First-principles data

Formula; Space group; Theory; Formation energy from the elements [eV per atom]
barium tin vanadium oxide Ba4Sn3VO12; #139; r2SCAN+U; -2.62
lanthanum palladium germanide La2Pd2Ge; #15; r²SCAN; -0.91
C12H16N2; #14; r2SCAN+rVV10; 0.01
manganese iron niobium oxide MnFeNb4O12; #4; r2SCAN+U; -2.79
La2Zn15In2; R-3m; r²SCAN; -0.27
rubidium palladium oxide Rb6Pd2O5; #8; r²SCAN; -0.98
C16H8S3; #31; r2SCAN+rVV10; 0.07
Sr2CrSnO6; C2/m; r2SCAN+U; -2.57
cesium rubidium osmium oxide Cs2Rb3OsO6; #12; r²SCAN; -1.46
copper indium aluminum selenide CuInAl4Se8; #5; r²SCAN; -0.88
francium sodium gallium fluoride Fr2NaGa3F12; #166; r²SCAN; -3.02
intermetallic Hf3Sn; #221; r²SCAN; -0.27
Cs3Na2InI6; C2/m; r2SCAN+rVV10; -1.42
Ba2H2BrCl; P4mm; r²SCAN; -1.76
Y5ScRu6; Immm; r²SCAN; -0.32
calcium bismuth telluride CaBi2Te4; #166; r2SCAN+rVV10; -0.72
Rb2LiEuI6; Fm-3m; r2SCAN+rVV10; -1.49
C16H10N4; P21/c; r2SCAN+rVV10; 0.06
scandium palladium boride Sc2Pd6B; #225; r²SCAN; -0.80
thallium silver fluoride TlAg6F12; #148; r²SCAN; -1.42
lithium silver manganese chloride LiAgMnCl4; #74; r2SCAN+U; -1.46
yttrium gold telluride Y2AuTe; #63; r2SCAN+rVV10; -1.25
K2PuBr2Cl4; #12; r2SCAN+rVV10; -2.10
CuTeF6; #2; r²SCAN; -1.96
barium strontium aluminum germanide Ba2SrAlGe2; #72; r²SCAN; -0.53
Ta3Mn; Immm; r²SCAN; 0.02
copper zinc germanide Cu7Zn4Ge; #2; r²SCAN; -0.04
V4S9Br4; #129; r2SCAN+rVV10; -0.90
Sr2InO3Br; P4/nmm; r2SCAN+rVV10; -2.54
Ba3SrPt3; R-3; r²SCAN; -0.78
cesium manganese iodide Cs2MnI4; #11; r2SCAN+U+rVV10; -1.41
Ca2Ir2GaAl3; Cm; r²SCAN; -0.74